Calculated properties

compound & symmetry & case & functional & remark & surface energy per unit area [J m-2] & expt. \\
\hline
(100) orthorhombic AlSiY surface & Cmcm & slab thickness = 4.0 Å & AM05 & doubtful: it includes the strain energy of another functional's geometry & 1.49 & - \\
(110) zinc-blende BiIn surface & - & slab thickness = 19.3 Å & DFT (PBE) & - & 0.26 & - \\
(11-20) rhombohedral CoGe2NiSi2 surface & R3m & slab thickness = 3.9 Å & DFT (PBEsol) & - & 1.39 & - \\
(110) tetragonal AlGaNiRu surface & P4mm & slab thickness = 8.4 Å & DFT (PBE) & doubtful: it includes the strain energy of another functional's geometry & 1.59 & - \\
Ta2Mo & Fmmm & (001) surface, 20.4 Å film & PET-MAD-S 1.6 (machine-learned potential) & - & 2.61 & - \\
(100) orthorhombic Li2Mg surface & Cmcm & slab thickness = 4.9 Å & MEAM (force field) & - & 0.44 & - \\
(100) monoclinic Co3O6Pd2Pt surface & C2/m & slab thickness = 9.8 Å & PET-OMAD-S (machine-learned potential) & - & 1.87 & - \\
(10-10) trigonal MoN2Ti surface & P-3m1 & slab thickness = 7.4 Å & vdW-DF-cx & doubtful: it includes the strain energy of another functional's geometry & 2.61 & - \\
TiRuO4 & Cmmm & (010) surface, 6.7 Å film & DFT (PBE) & - & 0.47 & - \\
Al4PAs2Sb & R3m & (11-20) surface, 8.2 Å film & AM05 & doubtful: it includes the strain energy of another functional's geometry & 0.68 & - \\
C40 TaSi2 & P6422 & (0001) surface, 6.6 Å film & DFT (PBE) & doubtful: it includes the strain energy of another functional's geometry & 2.30 & - \\
(0001) hexagonal Ag3Au surface & P6_3/mmc & slab thickness = 4.7 Å & revPBE & doubtful: it includes the strain energy of another functional's geometry & 0.47 & - \\
(110) orthorhombic Fe2PdPt surface & Pmmm & slab thickness = 6.5 Å & DFT (PBEsol) & - & 2.05 & - \\
(100) orthorhombic O4RuV surface & Cmmm & slab thickness = 13.0 Å & DFT (PBE) & doubtful: it includes the strain energy of another functional's geometry & 0.88 & - \\
(100) monoclinic LiNiO2 surface & C2/m & slab thickness = 7.2 Å & PET-OMat-S (machine-learned potential) & - & 1.20 & - \\
(010) orthorhombic NiSiTi surface & - & slab thickness = 3.6 Å & DFT (PBE) & doubtful: it includes the strain energy of another functional's geometry & 2.37 & - \\
(100) orthorhombic CoFe surface & Cmmm & slab thickness = 8.4 Å & MACE-MPA-0 (machine-learned potential) & - & 2.60 & - \\
HgCd & R-3m & (11-20) surface, 3.5 Å film & DFT (PBE) & - & 0.29 & - \\
(001) cubic S surface & Pm-3m & slab thickness = 15.2 Å & DFT (PBE) & doubtful: the cells may differ in a second way, such as a distortion that only some of them made, so their differences needn't come from the stated change & -0.06 & - \\
(001) orthorhombic Hf2N3Ti surface & Immm & slab thickness = 9.4 Å & PET-MAD-S 1.6 (machine-learned potential) & - & 3.00 & - \\
(001) clinopyroxene GeMgO3 surface & - & slab thickness = 10.2 Å & r2SCAN meta-GGA & doubtful: it includes the strain energy of another functional's geometry & 1.28 & - \\
(010) monoclinic BiSbSe4Tl2 surface & C2/m & slab thickness = 6.3 Å & DFT-LDA & doubtful: it includes the strain energy of another functional's geometry & 0.63 & - \\
(110) tetragonal Co2FeZn surface & P4/mmm & slab thickness = 8.1 Å & DFT (PBE) & - & 1.97 & - \\
(001) orthorhombic PtSiZr surface & Pnma & slab thickness = 3.8 Å & DFT-LDA & doubtful: it includes the strain energy of another functional's geometry & 2.59 & - \\
(110) rock-salt SrTe surface & - & slab thickness = 7.1 Å & PW91 & doubtful: it includes the strain energy of another functional's geometry & 0.62 & - \\
(010) 1T'-TaTe2 surface & - & slab thickness = 5.4 Å & DFT (PBE) & doubtful: it includes the strain energy of another functional's geometry & 0.42 & - \\
rock-salt RbCl & Fm-3m & (001) surface, 13.4 Å film & MACE-MPA-0 (machine-learned potential) & - & 0.12 & - \\
(100) orthorhombic NiSi surface & Pmmn & slab thickness = 10.4 Å & r2SCAN meta-GGA & doubtful: it includes the strain energy of another functional's geometry & 1.60 & - \\
(111) cubic Ta surface & Im-3m & slab thickness = 7.6 Å & spline MEAM (force field) & - & 3.50 & Ta (bcc, Im-3m): mean surface energy = 2.9 J/m² (value for 0 K) \\
(11-20) rhombohedral ordered CdS0.75Te0.25 surface & R-3m & slab thickness = 9.7 Å & r2SCAN meta-GGA & - & 0.60 & - \\
(010) orthorhombic GeO4Pb surface & Cmmm & slab thickness = 13.7 Å & SevenNet-0 (machine-learned potential) & - & 0.61 & - \\
GeSiO4 & Cmmm & (010) surface, 6.1 Å film & rigid-ion Morse (force field) & - & 1.68 & - \\